clean monoclinic HfO<sub>2</sub>(001) slab, surface O atom (bonded to 2 Hf, and to Mo of the adsorbate; 0.3 Å below the adsorbate-free surface's top heavy atom) beside intact adsorbed MoF6, adsorbed at an areal density of 0.95/nm² by HSE06 ΔSCF on r²SCAN+rVV10 geometries (remark: its lab check passed, but had no case like this; the surface is metastable, as it has a lower form; partly dissociated, with a bond stretched by over 18%; at best metastable, as a reacted form is lower; a bond of the surface opens; less sure, as electrons probably drifted into a level that the hole pulls down) => BE(O 1s) relative to E<sub>vac</sub> of the surface prior to adsorption (single-line experimental calibration) 537.54 eV, O 1s CLS relative to the substrate component 1.49 eV
clean TiN(100), O atom (in CO; bonded to C) of the adsorbed product of the step CCTBA → CO* + C11H10Co2O5* (CCTBA dissociates at its Co-C bond), adsorbed at an areal density of 0.86/nm² by RPBE ΔSCF on r²SCAN+rVV10 geometries (remark: its lab check passed, but had no case like this; the product may have lower forms) => O 1s core-level binding energy relative to E<sub>F</sub> (calibrated against one experimental peak) 533.12 eV
hydroxylated (-111) surface of monoclinic ZrO<sub>2</sub> with 4.5 bridging OH groups per nm², surface O atom (bonded to H and 2 Zr, and to Co of the adsorbate; donating an H bond to O; 0.3 Å below the adsorbate-free surface's top heavy atom) beside reacted dicobalt hexacarbonyl tert-butylacetylene (rearranged), adsorbed at an areal density of 0.75/nm² by HSE06 ΔSCF on r²SCAN+rVV10 geometries (remark: its lab check passed, but had no case like this; other products may be lower) => BE(O 1s) relative to E<sub>vac</sub> of the surface prior to adsorption (single-line experimental calibration) 536.34 eV, O 1s CLS relative to the substrate component 1.71 eV
OH/H-terminated Ge(100)-(2×1) (one of each per dimer, all OH on the same side of the dimer row), surface O atom (bonded to Ge, and to In of the adsorbate; level with the adsorbate-free surface's top heavy atom) beside the adsorbed product of the step O-H* + InMe3 → O-InMe2* + CH4, adsorbed at an areal density of 0.78/nm² by PBEsol ΔSCF on r²SCAN+rVV10 geometries (remark: its lab check passed, but had no case like this; the product may have lower forms) => BE(O 1s) relative to E<sub>vac</sub> of the surface prior to adsorption (single-line experimental calibration) 534.05 eV
bare, unpassivated (0001) surface of the α polymorph of Al<sub>2</sub>O<sub>3</sub>, surface O atom (bonded to 5 Al; 2.2 Å below the adsorbate-free surface's top heavy atom) beside the adsorbed product of the step CCTBA → CO* + C11H10Co2O5* (CCTBA dissociates at its Co-C bond), adsorbed at an areal density of 0.73/nm² by PBEsol ΔSCF on r²SCAN+rVV10 geometries (remark: its lab check passed, but had no case like this; the product may have lower forms) => BE(O 1s) relative to E<sub>vac</sub> of the surface prior to adsorption (single-line experimental calibration) 535.75 eV, O 1s CLS relative to the substrate component 0.29 eV
α-cristobalite SiO2(101) with 4.9 single silanols per nm², O atom (in C3H9O5Si; bonded to O and Si) of the adsorbed product of the step O-SiMe(OMe)2* + O3 → O-Si(OMe)2(OOOMe)* (earlier: SiMe(OMe)3 binds at O-H and loses OMe as MeOH), coverage 0.61 per nm² by HSE06 ΔSCF on r²SCAN+rVV10 geometries (remark: its lab check passed, but had no case like this; the product may have lower forms; less sure, as electrons probably drifted into a level that the hole pulls down) => BE(O 1s) relative to E<sub>vac</sub> of the surface prior to adsorption (single-line experimental calibration) 538.56 eV, O 1s CLS relative to the substrate component 0.61 eV
TiN(001)/m-HfO<sub>2</sub>(010)/TiN(001) stack, added O atom (bonded to 2 Hf at 1.93 to 1.97 Å with an angle of 111°; 4.1 Å into the monoclinic HfO2(010) from the electrode's outer plane) at interstitial O (4.1 Å into the monoclinic HfO2(010) from the electrode's outer plane) in a stack by LAK ΔSCF on r²SCAN geometries (remark: atoms' shifts narrowly missed their lab check; one small model of the interface; the stack has a lower, rebuilt form; includes a wider rearrangement of the stack; atoms move off their sites; the oxide's binding energies are probably too high) => O 1s BE (vs. E<sub>F</sub>, calibrated to one measured line) 530.09 eV
metal-insulator-metal stack (monoclinic HfO<sub>2</sub>(001), Ti<sub>3</sub>AlC(001) electrodes), O atom (bonded to 1 Al at 1.90 Å and 2 Hf at 2.00 to 2.12 Å; 2.7 Å from the defect's centre; 1.9 Å into the monoclinic HfO2(001) from the electrode's outer plane) at a Ti vacancy (in the electrode's outer plane) in a stack by r²SCAN ΔSCF (remark: atoms' shifts narrowly missed their lab check; one small model of the interface; atoms move off their sites; the stack's own moments are left out; the oxide's binding energies are probably too high) => O 1s BE (vs. E<sub>F</sub>, calibrated to one measured line) 531.30 eV
hydroxylated hexagonal La<sub>2</sub>O<sub>3</sub>(0001) surface at a coverage of 10.0 OH nm⁻², O atom (in C7H12HfNO; bonded to H and Hf, and to La of the surface; accepting an H bond from O) of the adsorbed product of the step O-Hf(C5H5)(NMe2)2* + H2O → O-Hf(C5H5)(NMe2)(OH)* + HNMe2 (earlier: HfCp(NMe2)3 binds at O-H and loses NMe2 as HNMe2), adsorbed at an areal density of 0.83/nm² by r²SCAN ΔSCF on r²SCAN+rVV10 geometries (remark: its lab check passed, but had no case like this; one of several forms of this termination; the surface is metastable, as it has a lower form; the product may have lower forms; a little less sure, as it converged slowly) => BE(O 1s) relative to E<sub>vac</sub> of the surface prior to adsorption (single-line experimental calibration) 535.05 eV
InGaZnO<sub>4</sub> (amorphous, 6.9 surface OH per nm²), surface O atom (bonded to Zn and Ga, and to Hf of the adsorbate; 0.5 Å below the adsorbate-free surface's top heavy atom) beside reacted Hf(NEtMe)4 (turned into C12H33HfN4 (with H from the slab, on Ga and O)), adsorbed at an areal density of 0.43/nm² by PBEsol ΔSCF on r²SCAN+rVV10 geometries (remark: its lab check passed, but had no case like this; one small patch, and a learned potential made the glass; the surface is metastable, as it has a lower form; other products may be lower) => BE(O 1s) relative to E<sub>vac</sub> of the surface prior to adsorption (single-line experimental calibration) 534.56 eV, O 1s CLS relative to the substrate component -0.08 eV
bare Si0.5Ge0.5(100), with buckled dimers (p(2×2)), O atom (bonded to 2 Si of the surface) of reacted RuO4 (split into ORu (on Ge and Si), 2 × O (on Ge and Si) and O (on Si)), coverage 0.82 per nm² by r²SCAN ΔSCF on r²SCAN+rVV10 geometries (remark: its lab check passed, but had no case like this; one random arrangement of the alloy; other products may be lower) => BE(O 1s) relative to E<sub>vac</sub> of the surface prior to adsorption (single-line experimental calibration) 536.46 eV
hydroxylated bixbyite In<sub>2</sub>O<sub>3</sub>(111) surface with 3.4 bridging OH groups per nm², surface O atom (bonded to H and 3 In; donating an H bond to F; 0.9 Å below the adsorbate-free surface's top heavy atom) beside reacted HF (split into F (on In) and H (on O)), adsorbed at an areal density of 0.56/nm² by HSE06 ΔSCF on r²SCAN+rVV10 geometries (remark: its lab check passed, but had no case like this; other products may be lower) => BE(O 1s) relative to E<sub>vac</sub> of the surface prior to adsorption (single-line experimental calibration) 536.12 eV, O 1s CLS relative to the substrate component 2.30 eV
TaN(001)/amorphous Al<sub>2</sub>O<sub>3</sub>/TaN(001), O atom (bonded to 2 Al at 1.70 to 1.74 Å with an angle of 126°; 4.0 Å into the amorphous Al2O3 from the electrode's outer plane) in a stack by PBEsol ΔSCF on r²SCAN geometries (remark: atoms' shifts narrowly missed their lab check; one small model of the interface; the stack has a lower, rebuilt form; the oxide's binding energies are probably too high) => O 1s BE (vs. E<sub>F</sub>, calibrated to one measured line) 531.71 eV
hydroxylated anatase TiO<sub>2</sub> (001) facet with 4.7 singly coordinated OH groups per nm², O atom (in C2H3O2; bonded to C; accepting 2 H bonds from O) of the adsorbed product of the step OH* + AcOH → OAc* + H2O, adsorbed at an areal density of 0.78/nm² by PBEsol ΔSCF on r²SCAN+rVV10 geometries (remark: the real surface's full reconstruction is left out; the product may have lower forms) => BE(O 1s) relative to E<sub>vac</sub> of the surface prior to adsorption (single-line experimental calibration) 537.38 eV, O 1s CLS relative to the substrate component 1.69 eV
adsorbate-free Pt(111), O atom (bonded to C; O-C 1.14 Å; one of 3 alike) of intact adsorbed Mo(CO)6, adsorbed at an areal density of 0.94/nm² by RPBE ΔSCF on r²SCAN+rVV10 geometries (remark: its lab check passed, but had no case like this; at best metastable, as a reacted form is lower; a charge-transfer final state, so the main line may lie higher) => O 1s core-level binding energy relative to E<sub>F</sub> (calibrated against one experimental peak) 532.30 eV